First-principles data

r2SCAN+rVV10 run on amorphous SiO2 with 1.4 × 10¹⁴ free OH groups/cm², etch step (*O)2SiF2 + HF(g) + HF(g) → (*O)SiF3 + *OH + HF(g) (HF breaking the Si-O back bond, with a second HF as the proton's relay; once the site has reacted with 1 HF), Si center, neighbors before reaction F (1.58 Å), F (1.58 Å), O (1.59 Å) and O (1.61 Å), scission of the 1.59 Å bond, 1.45 nm² cell (remark: not checked against measurements; one patch of a glass that a learned potential made; one site of one small amorphous model; the surface is metastable, as it has a lower form) finished: coadsorption energy E_coads of both reactant molecules (negative = bound) = -1.04 eV